First-principles data

| formula | system | theory | E_HOMO (slab, vs. vacuum, after reaction, any gas product removed) [eV] | slab LUMO energy relative to vacuum after the reaction step (any gaseous product removed) [eV] | outward dipole moment change Δμ per cell after the reaction step, relative to the surface before it, excluding any gas-phase product [e Å] |
|---|---|---|---|---|---|
| α-cristobalite SiO2(101) with a single-silanol surface concentration of 4.9 × 10¹⁴ cm⁻² | reaction O-BBr2* + H2O → O-BBr(OH)* + HBr (co-reactant's ligand exchange; following O-H* + BBr3 → O-BBr2* + HBr; the grafted B is bonded to one O of the surface), lateral cell size 1.63 nm² | r2SCAN+rVV10 | -7.81 | -1.44 | 0.22 |